DFT results

compound & symmetry & case & theory & result \\
\hline
BaSiF$_6$ & R$\bar{3}$m & - & r²SCAN & net spin moment 0.0 Bohr magnetons per atom \\
SiTeS & C2/m & (10-1) surface, slab: large & the study of adsorption in HSE06 (starting from r2SCAN+rVV10's structures) & HSE06 adsorption energy of CO -0.02 eV \\
ThSrO$_3$ & Pnma & - & r²SCAN & net spin moment 0.0 Bohr magnetons per atom \\
iridarsenite (IrAs2) & P21/c & (100) surface & r²SCAN & E$_{surf}$ 1.2 J/m2 \\